Simulation summary

With DD-PBE0 on HSE06 geometries, we obtain for a Ge$_{Si}$-V$_{Si}$ pair in β-Si$_{3}$N$_{4}$ (charge -1, spin 1/2, about C1 symmetry, nucleus: N with 2 Si at 1.69 Å, with the most spin) a ¹⁴N isotropic hyperfine coupling constant of 32.7 MHz, a ¹⁴N anisotropic hyperfine constant b (A∥ = a + 2b) of 36.9 MHz, a C$_{Q}$(¹⁴N) of 5.49 MHz and a Voronoi spin population of the atom of 0.797 electrons.
Calculations on an O atom (bonded to 2 In and 1 Zn; to 3 In and 1 Zn without the defect; 3.83 Å from the defect) at an O vacancy holding two H (charge +2; as one H on metal and a hydroxyl; the missing O was bonded to 3 In and 1 Ga; nearest metals In at 2.2 Å, In at 2.2 Å, In at 2.3 Å, Ga at 2.4 Å and In at 3.1 Å) in amorphous indium gallium zinc oxide with an atomic ratio of In:Ga:Zn = 4:1:1 with DFT (r2SCAN) (remark: not checked against measurements; a learned potential made the glass; without the cell's charged background, about 0.2 eV higher per unit of positive charge; with the core hole its sign may differ) yield an initial-state O 1s core-level shift (CLS) from the mean O binding energy in the defect-free film of -0.07 eV and an O 1s binding energy shift without final-state effects, relative to the same atom in the absence of the defect of 0.12 eV.
Calculations on an O vacancy in amorphous In-Ga oxide (In:Ga = 1:1) (mean over sites) with HISS (remark: a learned potential made the glass; leaves out levels buried in the valence band, so may be too shallow; some of its traps are shallow in r2SCAN, and may ionise in a larger cell) yield an occupied KS defect level relative to the CBM, charge state 0 of -1.97 eV.
Calculations on a Ga atom (bonded to 5 O; 3.83 Å from the defect) at an O vacancy (charge +2; the missing O was bonded to 1 In and 3 Zn; nearest metals Zn at 2.0 Å, Zn at 2.1 Å, In at 2.3 Å, Zn at 2.6 Å and In at 3.2 Å) in InGaZnO$_{4}$ in the amorphous state with DFT (r2SCAN) (remark: not checked against measurements; a learned potential made the glass; without the cell's charged background, about 0.2 eV higher per unit of positive charge; with the core hole its sign may differ) yield an initial-state Ga 1s core-level shift (CLS) from the mean Ga binding energy in the defect-free film of 0.38 eV and a Ga 1s binding energy shift without final-state effects, relative to the same atom in the absence of the defect of 0.60 eV.
With r2SCAN+rVV10, we obtain for an inhibitor layer of benzotriazole (bound by benzotriazole + OH* → C6H4N3* + H2O) on a-Al$_{2}$O$_{3}$ slab with 7.2 surface OH per nm² (surface cell area 1.11 nm², 0.9 molecules nm⁻²) (remark: one patch of a glass that a learned potential made; the slab has a lower form) a highest occupied level of the slab relative to vacuum of -6.08 eV and a conduction band minimum of the slab relative to vacuum of -2.35 eV.
With HSE06 ΔSCF on r2SCAN+rVV10 geometries, we obtain for a C atom (in C4H12NOSi; bonded to 2 H, N and C; one of 2 alike) of the adsorbed product of the step O-SiH2(NEt2)* + N2O → O-SiH(NEt2)(OH)* + N2 (earlier: SiH2(NEt2)2 binds at O-H and loses NEt2 as HNEt2) on α-cristobalite SiO2(101) with 4.9 single silanols per nm² (coverage 0.61 per nm²) (remark: not checked against measurements; the product may have lower forms) a core-level C 1s binding-energy shift (relative to C bonded to 2 H, N and C in gaseous SiH2(NEt2)2) of -0.20 eV.
Calculations on a free-standing (100) slab of monoclinic (P21/c) Hf$_{0.5}$Zr$_{0.5}$O$_{2}$ with 6 cation layers (strained -1.5% along both in-plane axes, Hf and Zr on alternating atomic planes, nothing adsorbed) with r2SCAN+rVV10 (remark: this method missed its lab check) yield an expansion (+) or contraction (−) of the 1–2 cation layer spacing relative to bulk (numbering starts at the outermost layer, both faces averaged) of -1.8 %, an expansion (+) or contraction (−) of the 2–3 cation layer spacing relative to bulk (numbering starts at the outermost layer, both faces averaged) of 0.3 % and an expansion (+) or contraction (−) of the 3–4 cation layer spacing relative to bulk (numbering starts at the outermost layer, both faces averaged) of -0.2 %.
With HSE06 (relaxed in HSE06), we obtain for oxygen vacancy (V_O) in amorphous indium gallium oxide with In:Ga = 2:1 (E$_{F}$ − E$_{CBM}$ = 0, Δμ = 0 with respect to ½O$_{2}$) (remark: a learned potential made the glass; not checked against measurements) a standard deviation across samples of the minimum formation energy over all sites, charge +2 of 0.23 eV and a standard deviation across samples of the minimum formation energy over all sites, charge 0 of 0.27 eV.
With optB88-vdW//rev-vdW-DF2, we obtain for the reaction Mo((CH3)3CN)2(N(CH3)2)2* → Mo((CH3)3CN)2(N(CH3)2)* + N(CH3)2* on Mo(111) (remark: the same calculation in rev-vdW-DF2 missed its lab check) a barrier height from the adsorbed reactant to the transition state of 0.11 eV and an E$_{TS}$ relative to the gas-phase reactant of -4.57 eV.
Calculations on a bilayer of α-In2Se3-type In2S3 (fourfold side down) sliding from AbBcA BaAcB to AbBcA CbBaC stacking (sites labeled bottom to top, uppercase for anions and lowercase for cations) with rev-vdW-DF2 (remark: not checked against measurements; rough, as the gap is nearly or fully closed; a layer's own planes slip at some shifts, so it may keep its form only by symmetry; sensitive to the choice of valence shells; a change to the β form may be easier than sliding) yield a sliding barrier (out of AbBcA BaAcB stacking) of 21.06 meV per unit cell, a sliding barrier per area (out of AbBcA BaAcB stacking) of 1.607 meV/Å² and a sliding barrier (out of AbBcA CbBaC stacking) of 20.82 meV per unit cell.
Calculations on interstitial Re in Al6Re in Cmcm (Re-Al dumbbell on Al's site, lowest such form found) with PBEsol + dilute-defect thermodynamics (remark: not checked against measurements) yield an E$_{f}$^eff (300 °C, stoichiometric) of 2.73 eV, an apparent activation energy of defect formation at 300 °C for a 0.2 at.% Al excess of 3.82 eV and an apparent activation energy of defect formation at 300 °C for a 0.2 at.% Re excess of 1.18 eV.
Calculations on the gas-phase dissociative electron attachment e⁻ + IrOBr2 → IrOBr⁻ + Br with PBE0-D3(BJ)//ωB97X-D3(BJ) (remark: not checked against measurements; includes a large, rough spin-orbit shift; a ground state's spin is unsure) yield a thermodynamic threshold energy at 0 K of 0.12 eV.
With r2SCAN+rVV10, we obtain for a free-standing (010) slab of monoclinic (P21/c) HfO$_{2}$ with 5 cation layers (without adsorbed species) (remark: not checked against measurements; it may have no barrier to the lower form; only metastable) a mean bond length in cation plane 1 from the higher-E$_{vac}$ surface of 2.078 Å, a mean bond length in cation plane 2 from the higher-E$_{vac}$ surface of 2.128 Å, a mean bond length in cation plane 3 from the higher-E$_{vac}$ surface of 2.123 Å, a mean bond length in cation plane 4 from the higher-E$_{vac}$ surface of 2.122 Å and a mean bond length in cation plane 5 from the higher-E$_{vac}$ surface of 2.051 Å.
Calculations on the gas-phase dissociative ionization e⁻ + SiMe3(NHMe) → SiMe3⁺ + NHMe + 2 e⁻ with ωB97M-V//ωB97X-D3(BJ) (remark: not checked against measurements) yield a thermodynamic threshold energy at 0 K of 10.46 eV.
Calculations on O_i at the CoSi$_{2}$(111)/Ru(0001) CSL interface (Si-terminated CoSi$_{2}$) (interfacial solute density of one atom per 0.86 nm², 7:13 surface cells in coincidence at 5.2°, ruthenium layer strained by 2% and 2%) with DFT (r2SCAN) (remark: not checked against measurements; an idealized interface, with no sites tried inside the Ru; the conductor would break within itself first) yield an E$_{FS}$^seg, bulk CoSi$_{2}$ interstitial site to CoSi$_{2}$ fracture surface (negative if bound) of -1.56 eV.
Calculations on RuH$_{2}$(a) + H(a) → RuH(a) + H$_{2}$(a) on RuAl(100) (Al-terminated) with RPBE//rev-vdW-DF2 (remark: a stray imaginary mode, so a lower structure may lie near; a lower minimum lies just before the saddle; no saddle was found on the path; the top lies below the separated reactants or products) yield a peak energy of the proposed reaction pathway with respect to the separately adsorbed reactants of 1.11 eV.
Calculations on a cubic ZrO$_{2}$ (111) slab model (space group P$\bar{4}$3m, 5 cation layers, no substrate) (after adsorption of 2 H$_{2}$O per 45 Å² on each of the two surfaces) with r2SCAN+rVV10 (remark: not checked against measurements; the film left that phase as it relaxed, and what it became depends on the search; sensitive to the arrangement of H) yield a relaxation of the metal-layer spacing d_1,2 compared with the bulk crystal (first layer on the side with the higher vacuum energy level) of 4.1 %, a relaxation of the metal-layer spacing d_2,3 compared with the bulk crystal (first layer on the side with the higher vacuum energy level) of 1.9 %, a relaxation of the metal-layer spacing d_3,4 compared with the bulk crystal (first layer on the side with the higher vacuum energy level) of 1.5 % and a relaxation of the metal-layer spacing d_4,5 compared with the bulk crystal (first layer on the side with the higher vacuum energy level) of 1.8 %.
With r2SCAN-D4//ωB97X-D3(BJ), we obtain for the gas-phase ligand exchange Ga(C2H5)3 + AlCl3 → Ga(C2H5)2Cl + Al(C2H5)Cl2 (remark: not checked against measurements) a ΔH of reaction at 298 K of -14.8 kJ/mol.
Calculations on the polar dissociation of an isolated B(O)H molecule to BO⁻ and H⁺ by electron impact with r2SCAN-D4//ωB97X-D3(BJ) (remark: not checked against measurements) yield a thermodynamic threshold energy at 0 K of 15.86 eV.
Calculations on Zr on Mo's site in 2H-MoSe2 in P63/mmc with r2SCAN+rVV10 yield a Q$_{Bader}$(Zr), q = -1 of 1.75 e and a Q$_{Bader}$(Zr), q = -2 of 1.73 e.
With r2SCAN+rVV10, we obtain for Rh(111) under a methylated silica monolayer that faces it with 4 hydroxyl groups per Si8O12 cell (a proxy for a low-k dielectric) (remark: not checked against measurements; an idealized interface; one of the cells came out magnetic) an interfacial adhesion energy of 0.366 J/m^2.
Calculations on a Zn atom (with a share of the trapped electrons; neighbours O at 1.94, 2.07 and 2.08 Å; nearest metal In at 2.78 Å; 2.22 Å from the defect) at an O vacancy holding one H (charge -1; as H on metal; the missing O was bonded to 2 In and 2 Zn; nearest metals In at 2.1 Å, Zn at 2.2 Å, Zn at 2.3 Å, In at 2.4 Å and In at 2.8 Å) in amorphous In-Ga-Zn oxide (In:Ga:Zn = 4:2:3) with LAK ΔSCF on r2SCAN geometries (remark: not checked against measurements; a learned potential made the glass; it may ionize in a larger cell; metals trap two of the electrons, and in HSE06 such forms are almost never as stable as charge +1; without the cell's charged background, about 0.2 eV higher per unit of positive charge) yield a Zn 2p BE shift vs. mean Zn BE of the defect-free film of -0.39 eV.
Calculations on gaseous IrF5 in the saturated vapor over solid Ir4F20 (P21/c molecular solid, 2 f.u. in each primitive cell, hypothetical packing borrowed from the analogous rhodium compound) with r2SCAN+rVV10//rev-vdW-DF2 (remark: the same calculation in rev-vdW-DF2 missed its lab check on differences between like compounds; melting and decomposition are ignored; the crystal's vibrations may need more k-points) yield an equilibrium mole fraction at the temperature corresponding to a vapor pressure of 1 mmHg of 1.2e-06.
With DFT (r2SCAN), we obtain for Zn$_{Si}$ in 4H-SiC in P6$_{3}$mc (lowest-energy configuration for each charge state) (remark: not checked against measurements) a relaxation volume of the defect with charge -2, electron chemical potential at the VBM of 5.5 Å^3, a trace of the relaxation volume tensor for q = -2, E$_{F}$ at the CBM of 4.8 Å^3, a slope of defect formation energy vs. (001) biaxial tensile strain, charge state -2, Fermi level at VBM of -76 meV/% and a strain coefficient of the formation energy for uniaxial stress along [100], tension positive, charge state q = -2, E$_{F}$ = VBM of -30 meV/%.